| formula | space group | functional | volume [Å³ per atom] |
|---|---|---|---|
| Ir3Au | I4/mmm | DFT (r2SCAN) | 15 |
| monoclinic AsGa8In4PSb10 | Cm | PET-OMAD-S (machine-learned potential) | 29 |
| Cd3ZnS2Te2 | R3m | MACE-MPA-0 (machine-learned potential) | 30 |
| hexagonal Co3Ge | P6_3/mmc | DFT (r2SCAN) | 11 |